Compound & Symmetry & System & Method & Ionization potential (IP) [eV] \\
\hline
wolframite-type ScNbO4 & P2/c, monoclinic & (011) surface, top layer O, then Sc, from the bulk band edges & hybrid DFT (HSE06) & 7.05 \\
orthorhombic Cd2 Hg1 Se1 Te2 & Cmc21, orthorhombic & (110) surface, top layer HgCdTeSe, then Cd, from the bulk band edges & r²SCAN+rVV10 & 5.46 \\
RbSb2(PO4)(SO4)2 & P-1 & (001) surface, ending in half a plane of O over S, 2 O, half a plane of O and Rb, from the bulk band edges & DFT (r2SCAN) & 8.30 \\
triclinic RbNbO3 & - & (01-1) surface, top layer half a plane of Rb, then O, from the bulk band edges & hybrid DFT (HSE06) & 5.56 \\
monoclinic La1 O6 Sb1 Sr2 & P21/c, monoclinic & (10-1) surface, top layer O, then O and O, from the bulk band edges & DFT (r2SCAN) & 5.64 \\
monoclinic Cu1 Ir1 O6 Zn2 & P21/c, monoclinic & (10-2) surface, top layer half a plane of Cu, then O, from the bulk band edges & DFT (r2SCAN) & 6.02 \\
trigonal Cs2 F6 Hf1 & P-3m1, trigonal & (01-11) surface, top layer 2 F, then F, from the bulk band edges & DFT (r2SCAN) & 9.10 \\
monoclinic Se4 Sn1 Y2 & C2/m, monoclinic & (30-1) surface, top layer 2 Se, then Y, from the bulk band edges & r²SCAN+rVV10 & 4.77 \\